Simulation summary

Zr₂Ir₃CuSi₄ [P4̄m2], +1% biaxial strain in the (001) plane | DFT (r2SCAN) | volume: 15.6 Å³ per atom
SnSi₂ [P3m1] | PET-MAD-S 1.6 (machine-learned potential) | formation energy: 0.15 eV per atom
CaAuBi [P63/mmc] | DFT (PBEsol) | lowest optical phonon at the zone centre (negative if imaginary): -60.72 cm⁻¹
SnGe₂SeTe₂ [I4/mmm] | DFT (PBEsol) | elastic constant C44: 15.46 GPa | Poisson's ratio (Hill average): 0.244 | longitudinal speed of sound in a polycrystal: 3.977 km/s | transverse speed of sound in a polycrystal: 2.313 km/s | elastic Debye temperature: 258.1 K
Nb₄W₅ [I4/mmm], +3.6% uniaxial strain along [110], other dimensions held | PET-OMAD-S (machine-learned potential) | energy relative to the unstrained cell: 19.92 meV/atom | uniaxial stress, positive in tension: 10.48 GPa
TiPdPt₆ [C2/m] | EAM (force field) | lowest optical phonon at the zone centre (negative if imaginary): 67.08 cm⁻¹
IrAu₃ [Pm3̄m] | PET-OMat-S (machine-learned potential) | bulk modulus: 178 GPa
Pb₄SnS₃Se₂ [I4/mmm] | DFT (PBEsol) | elastic constant C44: 17.27 GPa | Poisson's ratio (Hill average): 0.273 | longitudinal speed of sound in a polycrystal: 3.597 km/s | transverse speed of sound in a polycrystal: 2.011 km/s | elastic Debye temperature: 223.8 K
CdInBiTe [R3m] | PBEsol0 | volume: 35.4 Å³ per atom
MgHgZnTe₃ [Imm2] | GLLB-SC | mean electron effective mass: 0.10 electron masses
Sr2IrRhZn4 [Amm2] | DFT (PBEsol) | volume: 20.7 Å³ per atom
In₂Ga₃As₃Sb₂ [R3m], +0.75% uniaxial strain along [0001] | DFT (PBEsol) | volume: 27.4 Å³ per atom
CaSn2 [R-3m] | hybrid DFT (HSE06) | density of states within about 0.2 eV of the Fermi level: 0.151 states/eV per atom | mean Fermi velocity: 5.103 10⁵ m/s
Ba₃ZrTi₂O₉ [Amm2], -1% biaxial strain in the (001) plane | rigid-ion Morse (force field) (remark: doubtful) | energy relative to the unstrained cell: 3.020 meV/atom | mean in-plane stress, positive in tension: -3.639 GPa
Zr₄Co [Ibam] | EAM (force field) | lowest optical phonon at the zone centre (negative if imaginary): 42.51 cm⁻¹
C₂F₆Hg₂O₆S₂ [P1̄], at 3 GPa | r2SCAN+D3(BJ) | lowest optical phonon at the zone centre (negative if imaginary): 38.49 cm⁻¹
YSc₄Ru₅ [P4/mmm] | DFT (r2SCAN) (remark: doubtful) | density of states within about 0.2 eV of the Fermi level: 0.864 states/eV per atom
Nb₈Co₄SnSb₃ [Cm], -3.6% biaxial strain in the (100) plane | BEEF-vdW | density of states within about 0.4 eV of the Fermi level: 0.917 states/eV per atom
Ta₂Ir [I4/mmm] | M06-SX | density of states within about 0.2 eV of the Fermi level: 0.628 states/eV per atom | mean Fermi velocity: 5.695 10⁵ m/s
Ba2Ga3Al4Ge [P-4m2], +4.5% biaxial strain in the (001) plane | r2SCAN+SOC | density of states within about 0.2 eV of the Fermi level: 0.295 states/eV per atom | mean in-plane stress, positive in tension: 4.005 GPa
C₄H₄O₂ [P2₁], +3% biaxial strain in the (001) plane | GW (G0W0@PBEsol) | calculated band gap: 6.85 eV
Mn₃Sn [P6₃/mmc], at 4 GPa | DFT (r2SCAN) (remark: doubtful) | volume: 15.7 Å³ per atom
TiRhCoCd [F4̄3m] | HISS | density of states within about 0.2 eV of the Fermi level: 0.098 states/eV per atom | shear modulus (Hill average): 90.62 GPa | Young's modulus (Hill average): 235.5 GPa | elastic constant C11: 298.3 GPa | elastic constant C12: 144.2 GPa | elastic constant C44: 101.0 GPa
BeCdSnGeP₄ [I4̄] | MACE-MPA-0 (machine-learned potential) | bulk modulus: 63 GPa
GeSnSeTe [P6₃mc] | rev-vdW-DF2 | volume: 34.2 Å³ per atom
Cu₂CrSiSe₄ [Pmn2₁], +1.2% biaxial strain in the (100) plane | vdW-DF2 | calculated band gap: 0.00 eV
Y₂Pd₃ZnSi₄ [P4̄m2] | DFT (LDA) | calculated band gap: 0.00 eV
FeBiO₄ [I4₁/a], at 6 GPa | r2SCAN-L | net magnetic moment: 0.50 μB per atom
C₁₀H₆Cl₂AgI₄N₂ [P1̄] | vdW-DF2 | density of states within about 0.4 eV of the Fermi level: 0.119 states/eV per atom
MnSn₂O₂Cl₂ [C2/m], spins up-up-down | B3LYP | largest spin moment on one atom: 4.507 μB | energy relative to the parallel start: -9.552 meV per Mn atom
Al₈As₇Sb [R3] | MACE-MPA-0+D3(BJ) (machine-learned potential) | elastic constant C44: 32.73 GPa | Poisson's ratio (Hill average): 0.287 | Vickers hardness (empirical estimate): 5.171 GPa | longitudinal speed of sound in a polycrystal: 5.256 km/s | transverse speed of sound in a polycrystal: 2.874 km/s | elastic Debye temperature: 342.7 K
A-type Y₂O₃ [P3̄m1], -3% uniaxial strain along [11-20] | DFT (r2SCAN) | mean electron effective mass: 0.81 electron masses